Calculated properties

Task: estimate the r²SCAN result for tetragonal Zn₄O₃S (space group I-42m).
Answer: density ρ 5.27 g/cm³, decomposition energy (negative if stable) 67 meV atom⁻¹ and cohesion energy 3.55 eV atom⁻¹

Q: What does r²SCAN give for hexagonal HfTiTaC₂N (space group P6₃mc)?
A: The modulus of elasticity in shear is 204 GPa and the Young's modulus of elasticity is 494 GPa.

Task: estimate the r2SCAN+rVV10 result for the (11-20) surface plane of trigonal CdIn₂As₂Te (space group P3m1).
Answer: surface energy σ 0.55 J/m^2

Task: estimate the r²SCAN result for orthorhombic BaPt₃O₆ (space group Cmmm).
Answer: cell volume per atom 12.9 Å³/atom